| crystal | case | functional | remark | result |
|---|---|---|---|---|
| bare Ir(111) | C atom (in C2H6ClSi; bonded to 3 H and Si; one of 2 alike) of reacted SiMe2Cl2 (split into C2H6ClSi (on Ir) and Cl (on Ir)), coverage 0.98 per nm² | RPBE ΔSCF on r2SCAN+rVV10 geometries | not checked against measurements; other products may be lower | core-level C 1s binding-energy shift (relative to C bonded to 3 H and Si in gaseous SiMe2Cl2, after adding the adsorbate-free surface's work function) -1.63 eV |
| hydroxylated monoclinic HfO2(-111), with 2.3 terminal OH and 2.3 bridging OH per nm² | C atom (in C3H7Cl2Si; bonded to 2 H and 2 C) of the adsorbed product of the step O-H* + Si(nPr)Cl3 → O-Si(nPr)Cl2* + HCl, coverage 0.76 per nm² | HSE06 ΔSCF on r2SCAN+rVV10 geometries | not checked against measurements; the product may have lower forms | core-level C 1s binding-energy shift (relative to C bonded to 2 H and 2 C in gaseous Si(nPr)Cl3) -1.70 eV |
| α-quartz SiO₂(0001) with a geminal silanol surface concentration of 9.7 × 10¹⁴ cm⁻² | C atom (in C12H33HfN4; bonded to 2 H, N and C; C-N 1.45 Å, C-C 1.53 Å; one of 3 alike) of reacted Hf(NEtMe)4 (turned into C12H33HfN4 (with H from the slab, on O)), coverage 0.70 per nm² | r2SCAN ΔSCF on r2SCAN+rVV10 geometries | not checked against measurements; other products may be lower | XPS chemical shift of C 1s vs. C bonded to 2 H, N and C in Hf(NEtMe)4(g) -0.19 eV; initial-state part of the C 1s shift (relative to C bonded to 2 H, N and C in gaseous Hf(NEtMe)4) 0.42 eV; final-state (screening) part of the C 1s shift (relative to C bonded to 2 H, N and C in gaseous Hf(NEtMe)4) -0.61 eV |
| Mo(110) slab with a p(2×1) array of O adatoms in threefold-coordinated hollows (½ monolayer) | C atom (in C3H3N2; bonded to 2 N, and to 2 Mo of the surface) of reacted imidazole (split into C3H3N2 (on Mo) and H (on Mo)), coverage 0.89 per nm² | RPBE ΔSCF on r2SCAN+rVV10 geometries | not checked against measurements; other products may be lower | core-level C 1s binding-energy shift (relative to C bonded to H and 2 N in gaseous imidazole, after adding the adsorbate-free surface's work function) -1.72 eV |